Simulation summary

Q: What does r²SCAN+D3(BJ) give for the Si_P defect in trigonal Pd3P2S8 (palladium thiophosphate) [P-3m1] (1 in every 4 substituted) (remark: doubtful: the moment doesn't fit the electron count, so bands are partly filled on this k-mesh)?
A: The cell spin magnetic moment is 0.778 μ_B and the maximum site-projected spin moment is 0.162 μ_B.

Task: estimate the r2SCAN result for the neutral V_As defect in zinc-blende indium monoarsenide [F-43m] (32-atom supercell) (remark: doubtful).
Answer: cell spin magnetic moment 0.331 μ_B and maximum site-projected spin moment 0.022 μ_B

Task: estimate the r²SCAN+rVV10 result for the neutral V_O defect (4-fold site) in gamma-HMnO2 (32-atom supercell).
Answer: cell spin magnetic moment 0.000 μ_B and maximum site-projected spin moment 3.749 μ_B

Q: What does PBE+D3 give for the neutral V_Mg defect in chalcopyrite magnesium silicon nitride (32-atom supercell)?
A: The cell spin magnetic moment is 2 μ_B and the maximum site-projected spin moment is 0.481 μ_B.

Task: estimate the r²SCAN+rVV10 result for the neutral V_F defect (next to 1 Mn and 2 Ni) in orthorhombic MnNiF4 [Cmmm] (24-atom supercell).
Answer: cell spin magnetic moment 13 μ_B and maximum site-projected spin moment 4.145 μ_B

Task: estimate the LDA+U result for a vanadium atom occupying a Zr lattice site in cubic ordered BaZr0.5Ti0.5O3 [Fm-3m] (1 in every 4 substituted).
Answer: cell spin magnetic moment 1 μ_B and maximum site-projected spin moment 0.906 μ_B

Q: What does PBE give for As substituting for O (6-fold site) in hexagonal La2O3 [P-3m1] (1 in 18)?
A: The cell spin magnetic moment is 1 μ_B and the maximum site-projected spin moment is 0.485 μ_B.

Q: What does r²SCAN+rVV10 give for Si substituting for Sb in AsSbSe3 [Pnma] (1 in 8)?
A: The cell spin magnetic moment is 1 μ_B and the maximum site-projected spin moment is 0.207 μ_B.